First-principles data

O dangling bond (backed by one Hf) with F in place of the O near the interface of amorphous HfO2 on monolayer MoS2, 2.0 Å deep in a-HfO2, measured from interface 1 by r2SCAN+rVV10 (remark: one site in one model; shallow levels aren't counted) → stable charge state q for all Fermi levels in the gap of the MoS2 monolayer 0.00 e